Calculated properties

We ran PBEsol+D3(BJ) on Ba<sub>2</sub>S<sub>3</sub>Sr (P-3m1, no. 164) and found that its bulk modulus K is 55 GPa.
When CoLaPtSi<sub>2</sub> (P4/nmm, no. 129) (at the lattice parameters of LaIrPtSi<sub>2</sub>) is calculated with DFT-r2SCAN, the isotropic aggregate V<sub>S</sub> is 2.571 km s⁻¹ and the elastic Debye temperature θ<sub>D</sub> is 326.6 K.
We ran PET-OMat-S+D3(BJ) (machine-learned potential) on Al<sub>3</sub>As<sub>2</sub>Ga<sub>3</sub>Sb<sub>4</sub> (P3m1, no. 156) ((10-10) plane strained biaxially by -0.8%) and found that its strain energy E<sub>s</sub> is 1.214 meV atom⁻¹ and its half-trace of the in-plane stress tensor (compression negative) is -0.912 GPa.
When OSZn<sub>2</sub> (I-42d, no. 122) is calculated with PET-MAD-S 1.6 (machine-learned potential) (remark: without LO-TO splitting), the ω<sub>max</sub>(Γ) is 479 cm-1.
We ran DFT-r2SCAN on InN<sub>2</sub>Zr (P4/mmm, no. 123) (at the lattice parameters of YZrN<sub>2</sub>) and found that its bulk modulus K is 166 GPa.
When Ni<sub>2</sub>RuSi<sub>4</sub> (R-3m, no. 166) is calculated with SCAN+rVV10, the electronic density of states near the Fermi level (within about 0.2 eV) is 0.420 states/eV per atom.
We ran PET-OMAD-S (machine-learned potential) on Ge<sub>2</sub>Se<sub>5</sub>Sn<sub>4</sub>Te (P3m1, no. 156) and found that its elastic stiffness c44 is 22.46 GPa, its ν<sub>H</sub> is 0.320, its v<sub>L</sub> (polycrystal) is 3.215 km s⁻¹, its isotropic aggregate V<sub>S</sub> is 1.655 km s⁻¹ and its elastic Debye temperature θ<sub>D</sub> is 187.5 K.
When Mg4SeSTe2 (Ama2, #40) is calculated with DFT-HSE06, the enthalpy of formation is -1.22 eV per atom.
We ran DFT-HSE06 on In<sub>2</sub>Se<sub>6</sub>Zn<sub>3</sub> (R3, no. 146) and found that its computed minimum direct energy gap is 1.907 eV and its orientationally averaged effective hole mass (harmonic average) is 0.417 m_e.
When palmierite-type strontium orthovanadate is calculated with DFT-PBEsol, the enthalpy of formation is -2.96 eV per atom.
We ran DFT-HSE06 on CHf<sub>4</sub>N<sub>2</sub> (P1, no. 1) (P1 configuration, 25% heteroatomic pairs) (remark: doubtful: it includes the strain energy of another functional's geometry) and found that its enthalpy of formation is -1.33 eV per atom.
We ran rev-vdW-DF2 on B<sub>3</sub>InN<sub>2</sub>Sb<sub>2</sub> (Pmm2, no. 25) and found that its volume per atom is 16.8 Å^3/atom.
We ran r2SCAN+rVV10 on MgZn2Cl6 (C2/m) and found that its minimum first-shell coordination distance d<sub>min</sub> of Zn is 2.447 Å and its longest center-to-vertex distance in the Zn coordination polyhedron is 2.463 Å.
We ran DFT-r2SCAN on ordered Mg<sub>0.5</sub>Hg<sub>0.5</sub>Te (C2/c, no. 15) (remark: doubtful) and found that its m<sub>e</sub>* is 0.40 m_e.
We ran vdW-DF-cx on Cl<sub>4</sub>H<sub>2</sub>Sn<sub>2</sub> (P2<sub>1</sub>/c, no. 14) and found that its computed band gap is 3.25 eV.
When In<sub>2</sub>Mn<sub>7</sub>O<sub>6</sub> (C2/m, no. 12) is calculated with DFT-PBEsol, the volume per atom is 12.0 Å^3/atom.
We ran DFT-HSE06 on Ba<sub>2</sub>FNiO<sub>3</sub> (P4/nmm, no. 129) and found that its volume per atom is 15.3 Å^3/atom.
When CsOsF<sub>6</sub> (cesium hexafluoroosmate(V)) (R-3m, no. 166) is calculated with rSCAN, the largest atomic spin magnetic moment is 1.480 Bohr magnetons.
When AlCuOSe (P4/nmm, no. 129) is calculated with DFT-HSE06, the electronic density of states near the Fermi level (within about 0.2 eV) is 0.108 states/eV per atom.
When Lu<sub>2</sub>S<sub>2</sub>Te (Immm, no. 71) is calculated with DFT-PBEsol, the bulk modulus K is 51 GPa.
We ran GFN1-xTB (tight binding) on ordered MoS<sub>0.5</sub>Se<sub>1.5</sub> (Pmm2, no. 25) (remark: doubtful: it relaxed to a cell whose proportions differ from the given one's by over 8%) and found that its relative energy E<sub>rel</sub> (reference: P21/m ordering) is -5.980 meV atom⁻¹.
We ran B1WC on Cs<sub>2</sub>I<sub>6</sub>LiY (Fm-3m, no. 225) (+2% [110] uniaxial strain) and found that its computed band gap is 3.98 eV.
When VSn3S7Se (P3m1) (-1% biaxial strain in the (0001) plane) is calculated with rVV10, the lattice strain perpendicular to the (0001) planes is 1.024 %.
We ran MACE-MPA-0 (machine-learned potential) on Ca3Al3Si2NbO14 (P321) and found that its volume per atom is 12.4 Å^3/atom.
We ran DFT-r2SCAN on Mo<sub>2</sub>S<sub>4</sub>V (C2/m, no. 12) and found that its electronic density of states near the Fermi level (within about 0.2 eV) is 0.332 states/eV per atom, its spin polarization ratio near the Fermi energy is 27.64 % and its largest atomic spin magnetic moment is 1.930 Bohr magnetons.
We ran rVV10 on C<sub>28</sub>H<sub>14</sub>Cl<sub>2</sub>N<sub>4</sub> (P-1, no. 2) ((001) plane strained biaxially by +2.25%) and found that its softest optical mode frequency at q = 0 (negative if unstable) is 48.85 cm-1.
We ran DFT-PBEsol on Co<sub>4</sub>Ni (I4/mmm, no. 139) and found that its enthalpy of formation is 0.01 eV per atom.
We ran DFT-PBEsol on MnV (Imma, no. 74) and found that its electronic density of states near the Fermi level (within about 0.2 eV) is 0.709 states/eV per atom, its mean Fermi velocity ⟨v<sub>F</sub>⟩ is 4.182 10⁵ m/s, its G<sub>VRH</sub> is 119.3 GPa, its Young's modulus E in the Hill approximation is 310.2 GPa, its ν<sub>H</sub> is 0.301 and its v<sub>L</sub> (polycrystal) is 7.385 km s⁻¹.
We ran DFT-HSE06 on LiH<sub>3</sub>N<sub>3</sub>C<sub>3</sub>Se<sub>3</sub>Cl (R3m, no. 160) and found that its enthalpy of formation is -0.14 eV per atom.
We ran DFT-PBEsol on Fe<sub>4</sub>Ge<sub>2</sub>IrPd (P-4m2, no. 115) and found that its volume per atom is 12.6 Å^3/atom.
When Ga<sub>3</sub>In<sub>4</sub>P<sub>6</sub>Sb (R3m, no. 160) is calculated with PET-OMat-S (machine-learned potential), the elastic stiffness c44 is 29.39 GPa, the ν<sub>H</sub> is 0.265, the calculated Vickers hardness (empirical relation) is 4.929 GPa, the v<sub>L</sub> (polycrystal) is 4.725 km s⁻¹, the isotropic aggregate V<sub>S</sub> is 2.672 km s⁻¹ and the elastic Debye temperature θ<sub>D</sub> is 301.3 K.
When CdO (cadmium oxide) (Fm-3m, no. 225) ((110) plane strained biaxially by +2%) is calculated with DFT-HSE06 (remark: doubtful), the computed minimum direct energy gap is 2.031 eV. Experimentally, CdO (Fm-3m) has a smallest direct gap of 2.26 eV (polycrystal, optical, degenerate n-type, annealed at 900 C, Burstein shifted, photocurrent spectroscopy).